Simulation summary

We ran r²SCAN with HSE06 band edges on Ge on Ta's site in B-Ta2O5 (space group C2/c) and found that its charge-state transition level (+/0) referenced to the VBM is 0.55 eV, its charge-state transition level (+/0) under the CBM is 4.14 eV, its charge-state transition level (0/-) referenced to the VBM is 1.04 eV and its charge-state transition level (0/-) under the CBM is 3.65 eV. When the N_O-F_O complex in m-ZrO2 is calculated with r2SCAN meta-GGA (remark: F_O–N_O(+5) may not be converged), the charge-state transition level (5+/3+) referenced to the VBM is 0.52 eV. We ran HSE06 hybrid DFT on Ga on Sn's site in SnF4 (space group I4/mmm) (remark: further charges may be stable) and found that its charge-state transition level (0/-) referenced to the VBM is 1.32 eV and its charge-state transition level (0/-) under the CBM is 4.35 eV. When the V_O-N_O complex in MgO is calculated with PBE0, the charge-state transition level (2+/+) referenced to the VBM is 1.90 eV, the charge-state transition level (+/0) referenced to the VBM is 3.53 eV and the charge-state transition level (0/-) referenced to the VBM is 4.70 eV. When H_i in BaGe4O9 (space group P321, trigonal) is calculated with r²SCAN with HSE06 band edges (remark: The perfect crystal gains by a distortion that a defect or a carrier set off in another calculation, so it is probably unstable at 0 K, and these numbers are for the undistorted form), the charge-state transition level (+/-) referenced to the VBM is 4.19 eV and the charge-state transition level (+/-) under the CBM is 1.01 eV. When Zr on In's site in CaIn2F8 (space group C2/m) is calculated with r²SCAN with HSE06 band edges (remark: further charges may be stable), the charge-state transition level (+/0) referenced to the VBM is 5.50 eV and the charge-state transition level (+/0) under the CBM is 1.40 eV. When the W_Hf-Si_Hf complex in HfZrO4 (space group Pc, monoclinic) (ordered alloy structure) is calculated with PBE0 (remark: some electrons of Si_Hf–W_Hf(-3) may be the host's own; some electrons of Si_Hf–W_Hf(-6) may be the host's own; Si_Hf–W_Hf(-6) may not be converged; the host may rearrange around Si_Hf–W_Hf(-6)), the charge-state transition level (3-/6-) referenced to the VBM is 5.72 eV. We ran HSE06 hybrid DFT on Pr on Sn's site in BeSnP2 (space group I-42d) (remark: 4f levels left out) and found that its charge-state transition level (0/-) referenced to the VBM is 0.16 eV and its charge-state transition level (0/-) under the CBM is 1.48 eV. When Zn on Ta's site in Zn2TaN3 (space group Cmc21) is calculated with r²SCAN with HSE06 band edges, the charge-state transition level (3+/2+) referenced to the VBM is 0.62 eV, the charge-state transition level (3+/2+) under the CBM is 2.88 eV, the charge-state transition level (2-/3-) referenced to the VBM is 2.34 eV and the charge-state transition level (2-/3-) under the CBM is 1.16 eV. We ran r²SCAN+rVV10 with HSE06 band edges on F_Te in Zn2TeSe (space group I-42d, tetragonal) and found that its charge-state transition level (+/-) referenced to the VBM is 1.45 eV and its charge-state transition level (+/-) under the CBM is 0.84 eV. When Se_Cl in Hg2PBrCl (space group C2/m, monoclinic) is calculated with r²SCAN+rVV10 with HSE06 band edges (remark: further charges may be stable), the charge-state transition level (3+/+) referenced to the VBM is 0.33 eV, the charge-state transition level (3+/+) under the CBM is 1.80 eV, the charge-state transition level (+/-) referenced to the VBM is 0.80 eV and the charge-state transition level (+/-) under the CBM is 1.33 eV. When the V_O-P_Si complex in ZrSiO4 (space group I41/amd, tetragonal) is calculated with HSE06 hybrid DFT, the charge-state transition level (3+/+) referenced to the VBM is 2.45 eV, the charge-state transition level (3+/+) under the CBM is 4.00 eV, the charge-state transition level (+/0) referenced to the VBM is 5.40 eV, the charge-state transition level (+/0) under the CBM is 1.05 eV, the charge-state transition level (0/-) referenced to the VBM is 5.63 eV and the charge-state transition level (0/-) under the CBM is 0.82 eV. When Gd_Hg in MgHgO2 (space group R-3m, rhombohedral) is calculated with HSE06 hybrid DFT (remark: further charges may be stable; 4f levels left out), the charge-state transition level (+/0) referenced to the VBM is 2.69 eV and the charge-state transition level (+/0) under the CBM is 0.52 eV. We ran r²SCAN+rVV10 with HSE06 band edges on Co_Hf in CsAgHfTe3 (space group P21/m, monoclinic) (remark: further charges may be stable) and found that its charge-state transition level (0/-) referenced to the VBM is 0.21 eV, its charge-state transition level (0/-) under the CBM is 0.56 eV, its charge-state transition level (-/2-) referenced to the VBM is 0.53 eV and its charge-state transition level (-/2-) under the CBM is 0.24 eV. We ran r²SCAN+rVV10 with HSE06 band edges on Sb on Mo's site in MoO3-II (space group P21/m) and found that its charge-state transition level (3+/2+) referenced to the VBM is 0.04 eV, its charge-state transition level (3+/2+) under the CBM is 3.24 eV, its charge-state transition level (2+/+) referenced to the VBM is 1.08 eV, its charge-state transition level (2+/+) under the CBM is 2.21 eV, its charge-state transition level (+/0) referenced to the VBM is 1.09 eV and its charge-state transition level (+/0) under the CBM is 2.19 eV. When Mg_Y in Y4Hf3O12 (space group P-1, triclinic) (crystallographic site 2i, (x, y, z) = (0.11, 0.13, 0.4)) is calculated with DD-RSH-CAM, the charge-state transition level (+/0) referenced to the VBM is 1.95 eV, the charge-state transition level (+/0) under the CBM is 5.42 eV, the charge-state transition level (0/-) referenced to the VBM is 2.21 eV and the charge-state transition level (0/-) under the CBM is 5.16 eV.